Computed values

Calculations on C₁₄H₁₆CoO₉ in P1̄ with r2SCAN+rVV10 yield a H–O nearest-neighbor distance of 0.97 Å, a H–C nearest-neighbor distance of 1.08 Å, a C–O nearest-neighbor distance of 1.25 Å, a shortest C–C distance of 1.37 Å and a Co–O nearest-neighbor distance of 2.05 Å.